First-principles data

1. MgCr2Se4 (C2/m): DFT (r2SCAN) atomic volume 20.9 Å3/atom
2. Y-Ru-In compound Y$_{4}$RuIn$_{3}$ (P4/mmm, no. 123): DFT (r2SCAN) atomic volume 24.7 Å3/atom
3. lanthanum zinc arsenide LaZn$_{3}$As$_{3}$ (Pnma, no. 62): DFT (r2SCAN) shear modulus G 40 GPa, modulus of elasticity 101 GPa
4. MgAuIn (F-43m): DFT (r2SCAN) shear modulus G 23 GPa, modulus of elasticity 63 GPa
5. NiGeO3 (R-3): r2SCAN+U mass density 6.18 g/cm^3, formation energy ΔE$_{cp}$ relative to the most competing phases 25 meV/atom
6. double perovskite La$_{2}$FeCrO$_{6}$ (P2$_{1}$/c, no. 14): r2SCAN+U E(lowest collinear) − E(noncollinear) 0.0 meV per magnetic atom, energy lowering due to spin noncollinearity with the structure frozen 0.0 meV per magnetic atom, E(lowest coplanar or collinear) − E(noncoplanar) 0.0 meV per magnetic atom, stabilisation energy of the lowest-energy order found (collinear or non-collinear) with respect to the candidate's own magnetic order 0.0 meV per magnetic atom, resultant moment per magnetic site with spin orientations relaxed 1.00 μ_B, magnetization allowing for noncollinear spins 0.19 T
7. SbTe2 (P-3m1): DFT (r2SCAN) transport spin polarisation P$_{t}$ (negative for minority spin) 0.00 %, ω$_{p}$,min over all directions 7.08 eV, ω$_{p}$ (maximum over directions) 8.31 eV, bulk resistivity times mean free path, ρ$_{0λ}$ 9.9 10⁻¹⁶ Ω m², resistivity–mean free path product along the most favorable axis 8.5 10⁻¹⁶ Ω m², resistivity–mean free path product along the least favorable axis 10.8 10⁻¹⁶ Ω m²
8. palladium rhodium telluride Pd$_{2}$RhTe$_{2}$ (Ibam, no. 72): r2SCAN+rVV10 ΔE$_{f}$ -0.39 eV atom⁻¹
9. Ca-Mg-Sn compound Ca$_{3}$Mg$_{4}$Sn$_{4}$ (Immm, no. 71): r2SCAN+rVV10 atomic volume 26.2 Å3/atom
10. CuGeAsS (Pca2$_{1}$, no. 29): DFT (r2SCAN) mass density 5.03 g/cm^3, formation energy ΔE$_{cp}$ relative to the most competing phases 21 meV/atom, cohesive energy 3.64 eV atom⁻¹
11. yttrium hafnium nitride Y$_{2}$Hf$_{2}$N$_{3}$ (C2/m, no. 12), (201) face: DFT (r2SCAN) specific surface energy 1.73 J m⁻²
12. hafnium nickel silicide HfNi$_{2}$Si$_{3}$ (I4/mmm, no. 139): DFT (r2SCAN) shear modulus G 104 GPa, modulus of elasticity 261 GPa
13. lanthanum nickel aluminum silicide La$_{2}$Ni$_{4}$AlSi$_{3}$ (P-4m2, no. 115), (112) face, without spin polarization: DFT (r2SCAN) specific surface energy 1.36 J m⁻²
14. strontium telluride SrTe$_{2}$ (I4/mcm, no. 140): HSE06 with spin-orbit coupling E$_{inv}$ (HSE06, negative for inverted bands) 1.99 eV, HSE06 band gap including spin–orbit coupling 0.75 eV, HSE06 topologically non-trivial gap 0.00 eV
15. La3Al2 (Immm), (001) surface: DFT (r2SCAN) workfunction 2.13 eV
16. Al$_{2}$SiTe (I-42d, no. 122): r2SCAN's bands fitted to HSE06's (with spin-orbit coupling) energy gap E$_{g}$ of the band structure used, at the HSE06+SOC level 1.39 eV